First-principles data

[HSE06+BSE] SiC [P4_2/mnm], +0.8% biaxial strain parallel to (001): refractive index at 589 nm with excitons = 2.680; vs expt.: unstrained SiC (α, P63mc): refractive index 2.68
[DFT (PBEsol)] AlSiCN [P3m1]: volume = 10.4 Å³/atom
[DFT (r2SCAN)] ordered Cs0.5Li0.5I [P4/nmm], uniaxially strained by -1.5% along [001]: volume = 41.6 Å³/atom
[LDA (VWN)] GaCo2Hf [Fm-3m], uniaxially strained by -3% along [111]: net moment = 0.20 μB/atom; vs expt.: unstrained GaCo2Hf (L2_1, Fm-3m): saturation moment per atom 0.135 μB